Calculated properties

- substitutional indium impurity at the amorphous-Ti0.50Si0.50-on-Si contact (sample 11, atomic plane 2, Si site 1, first shell of 1 Ti and 4 Si): PET-MAD (a learned potential, unrelaxed) energy change on segregation from the bulk -0.666 eV
- Cu Σ3(111) grain boundary with O at interstitial site 3 (3-fold supercell): LDA (Quantum ESPRESSO, on a learned potential's structure) average segregation energy per defect -0.257 eV, GB energy -0.244 J m-2